PBEsol+DMFT predicts that AlCuRh2 (space group Fm-3m) has a largest lasting moment of a d shell in the paramagnet of 0.100 μB, a largest instantaneous moment of a d shell of 1.147 μB and a mass enhancement of the quasiparticles of 1.143.